Zr-doped m-HfO2 (P21/c, 50% of cation sites) with layer-by-layer dopant filling of adjacent cation planes normal to the polar phase's c axis, unstrained Hf16Zr16O64 supercell by HSE06 on r2SCAN+rVV10 geometries (remark: not checked against measurements) -> energy relative to the polar Pca21 phase -65.5 meV per formula unit
antipolar orthorhombic ZrO2 (Pbca) with 12.5% of the cations replaced by Ta and 6.25% of the anions by N, zero pressure, one Zr28Ta4O60N4 SQS by r2SCAN+rVV10 (remark: not checked against measurements) -> energy relative to the polar Pca21 phase -7.3 meV per formula unit
antipolar orthorhombic (Pbca) HfO2 with Sn on 3.12% of cation sites and uncompensated O vacancies on 3.12% of O sites, zero pressure, one Hf31SnO62 SQS by r2SCAN (remark: not checked against measurements) -> energy relative to the polar Pca21 phase -5.4 meV per formula unit
non-polar orthorhombic (Pbcn) Hf0.5Zr0.5O2 with In on 12.5% of the cation sites and Ta on 12.5% of the cation sites, stress-free, one quasi-random Hf12Zr12In4Ta4O64 cell by LDA (remark: not checked against measurements) -> energy relative to the polar Pca21 phase 93.5 meV per formula unit
monoclinic (P21/c) ZrO2 with Sc on 6.25% of the cation sites and Nb on 6.25% of the cation sites, stress-free, one quasi-random Zr28Sc2Nb2O64 cell by LDA (remark: not checked against measurements) -> energy relative to the polar Pca21 phase -40.4 meV per formula unit
Ce-doped t-HfO2 (P42/nmc, 37.5% Ce on cation sites), zero pressure, one Hf20Ce12O64 SQS by HSE06 on r2SCAN+rVV10 geometries (remark: the same calculation in r2SCAN+rVV10 missed its lab check; the polar phase is strongly distorted; the tetragonal cell is distorted, and is tetragonal only on average) -> energy relative to the polar Pca21 phase -6.5 meV per formula unit
antipolar orthorhombic HfO2 (Pbca) with 12.5 cat.% La, 6.25 cat.% Ce and charge-compensating oxygen vacancies (3.12% of O sites), zero pressure, one Hf26La4Ce2O62 SQS by PBEsol (remark: not checked against measurements; the polar phase is strongly distorted) -> energy relative to the polar Pca21 phase 8.1 meV per formula unit
co-substituted orthorhombic HfO2 (space group Pbcn, No. 60) with 12.5% Sc occupancy of the cation sites and 6.25% F occupancy of the anion sites, zero pressure, one Hf28Sc4O60F4 SQS by r2SCAN+rVV10 (remark: not checked against measurements) -> energy relative to the polar Pca21 phase 72.0 meV per formula unit
monoclinic (P21/c) Hf0.5Zr0.5O2 with Mo on 12.5% of the cation sites and compensating vacancies on 6.25% of the cation sites, stress-free, one quasi-random Zr14Hf12Mo4O64 cell by PBEsol (remark: not checked against measurements) -> energy relative to the polar Pca21 phase -78.7 meV per formula unit
monoclinic (P21/c) HfO2 with Zr on 75% of the cation sites, with the dopants filling adjacent cation planes in turn, normal to the polar phase's b axis, stress-free, Zr24Hf8O64 cell by r2SCAN+rVV10 (remark: not checked against measurements) -> energy relative to the polar Pca21 phase -36.3 meV per formula unit
antipolar orthorhombic (Pbca) Hf0.5Zr0.5O2 where Al occupies 6.25% of the cation sites and the O sublattice has 1.56% compensating and 3.12% uncompensated vacancies, zero pressure, one Hf15Zr15Al2O61 SQS by r2SCAN (remark: not checked against measurements) -> energy relative to the polar Pca21 phase 4.8 meV per formula unit
non-polar orthorhombic HfO2 (space group Pbcn) doped with 12.5 cat.% B and charge-balanced by oxygen vacancies on 3.12% of oxygen sites, zero pressure, one Hf28B4O62 SQS by r2SCAN (remark: not checked against measurements) -> energy relative to the polar Pca21 phase 61.1 meV per formula unit
tetragonal (P42/nmc) Hf0.5Zr0.5O2 with Gd on 6.25% of the cation sites, Si on 3.12% of the cation sites and compensating vacancies on 1.56% of the O sites, stress-free, one quasi-random Zr15Hf14Gd2SiO63 cell by LDA (remark: the same calculation in r2SCAN+rVV10 missed its lab check) -> energy relative to the polar Pca21 phase -31.8 meV per formula unit
Sr-doped monoclinic ZrO2 (P21/c) with Sr on 3.12% of cation sites and charge-compensating vacancies on 1.56% of O sites, zero pressure, one Zr31SrO63 SQS by LDA (remark: not checked against measurements) -> energy relative to the polar Pca21 phase -26.7 meV per formula unit
charge-compensated Nd-doped tetragonal Hf0.5Zr0.5O2 (P42/nmc) with Nd on 18.8% of cation sites and vacancies on 4.69% of O sites, zero pressure, one Hf13Zr13Nd6O61 SQS by r2SCAN (remark: the same calculation in r2SCAN+rVV10 missed its lab check; the polar phase is strongly distorted; the tetragonal cell is distorted, and is tetragonal only on average; nearer to cubic than to tetragonal) -> energy relative to the polar Pca21 phase -48.1 meV per formula unit
Sn-doped monoclinic HfO2 (P21/c) with 6.25% of cation sites doped and uncompensated O vacancies on 3.12% of O sites, zero pressure, one Hf30Sn2O62 SQS by HSE06 on r2SCAN+rVV10 geometries (remark: not checked against measurements) -> energy relative to the polar Pca21 phase -47.0 meV per formula unit
non-polar orthorhombic HfO2 (space group Pbcn) doped with 6.25 cat.% Be and charge-balanced by oxygen vacancies on 3.12% of oxygen sites, zero pressure, one Hf30Be2O62 SQS by r2SCAN+rVV10 (remark: not checked against measurements) -> energy relative to the polar Pca21 phase 65.3 meV per formula unit
tetragonal P42/nmc Hf0.5Zr0.5O2 with La substituting 12.5% of the cation sites and F substituting 6.25% of the anion sites, zero pressure, one Hf14Zr14La4O60F4 SQS by r2SCAN+rVV10 (remark: this method missed its lab check; the tetragonal cell is distorted, and is tetragonal only on average) -> energy relative to the polar Pca21 phase 13.1 meV per formula unit
tetragonal (P42/nmc) HfO2 with Al on 3.12% of the cation sites and F on 1.56% of the anion sites, stress-free, one quasi-random Hf31AlO63F cell by LDA (remark: the same calculation in r2SCAN+rVV10 missed its lab check; the tetragonal cell is distorted, and is tetragonal only on average) -> energy relative to the polar Pca21 phase 49.1 meV per formula unit
antipolar o-Hf0.5Zr0.5O2 (Pbca) with Ce substituted at 9.38% of the cation sites, zero pressure, one Zr15Hf14Ce3O64 SQS by r2SCAN (remark: not checked against measurements) -> energy relative to the polar Pca21 phase -6.9 meV per formula unit
Lu/Nb co-substituted Hf0.5Zr0.5O2 (monoclinic, P21/c) with cation fractions of 12.5% and 12.5%, respectively, zero pressure, one Hf12Zr12Lu4Nb4O64 SQS by r2SCAN (remark: not checked against measurements) -> energy relative to the polar Pca21 phase -42.9 meV per formula unit
tetragonal (P42/nmc) Hf0.75Zr0.25O2 with uncompensated O vacancies on 3.12% of the O sites, zero pressure, one Hf24Zr8O62 SQS by r2SCAN+rVV10 (remark: this method missed its lab check) -> energy relative to the polar Pca21 phase 57.9 meV per formula unit
antipolar orthorhombic ZrO2 (Pbca) with 3.12 cat.% Al, 3.12 cat.% Ga and charge-compensating oxygen vacancies (1.56% of O sites), zero pressure, one Zr30AlGaO63 SQS by HSE06 on r2SCAN+rVV10 geometries (remark: not checked against measurements) -> energy relative to the polar Pca21 phase 11.2 meV per formula unit
tetragonal (P42/nmc) ZrO2 with Sn on 6.25% of the cation sites, stress-free, one quasi-random Zr30Sn2O64 cell by PBEsol (remark: the same calculation in r2SCAN+rVV10 missed its lab check) -> energy relative to the polar Pca21 phase 23.6 meV per formula unit